Computed values

crystal & space group & theory & electron effective mass along b [m0] & electron effective mass along [101] [m0] & effective mass of electrons at an angle of 5° to [10$\bar{1}$] [m0] \\
\hline
MnTcO$_4$F & C2/m, No. 12 & r²SCAN+U & 8.3 & 12 & 34 \\